## orthorhombic Sr2ScSn2 in Cmmm
r2SCAN results
E_surf for the lowest-energy termination of the most easily formed face: 0.41 J m⁻²
work function Φ for the most stable facet and termination: 1.98 eV

## tetragonal RbRh2As2 in I4/mmm
r²SCAN+rVV10 results
crystallographic density Dx: 6.63 g cm⁻³
cohesion energy: 4.41 eV/atom
total DOS at the Fermi energy: 0.29 per eV per atom

## AcInGe in P3m1
the learned potential PET-MAD, at its own relaxed structure and not DFT's results
volume after relaxation with a machine learning potential: 29.46 Å³ per atom
ML-potential energy of formation for structures optimised with the same potential: -0.593 eV/atom
machine-learned force field energy above the hull of competing phases at MLFF-optimised geometries: 33 meV atom⁻¹

## LiNiSn2 in Fm-3m
r²SCAN+rVV10 results
V/N: 17 Å³ per atom

## cubic YPdPo in F-43m
r²SCAN+rVV10 results
crystallographic density Dx: 8.72 g cm⁻³
decomposition energy (negative if stable): 292 meV atom⁻¹
cohesion energy: 4.60 eV/atom
total DOS at the Fermi energy: 0.75 per eV per atom

## Cr³⁺ in Cs2KAlCl6 at P = 8 GPa
embedded-cluster CASCI(3,5) on r²SCAN orbitals results
²E doublet excited-state energy: 1.685 eV
Stokes shift energy of the ⁴T_2 level: 0.278 eV
energy of the emitted photon: 1.505 eV

## orthorhombic Ba2ZnF6 in Cmce
PBEsol results
magnetic moment per atom: 0.0 μ_B/atom

## tetragonal Sr2BeSi2O7 in P-42_1m
r2SCAN results
heat of formation: -3.2 eV/atom